DFT results

At the r2SCAN (on a learned potential's structures, which DFT didn't relax again where its forces were small, with any size correction from that potential's own relaxations) level, GdCrO3 (space group Pnma) (ion: O, by: vacancy, charge: 0, directions: 1) shows an energy barrier ΔE<sub>mig</sub> for O migration by the vacancy mechanism (uncharged cell, easiest route) of 2.54 eV.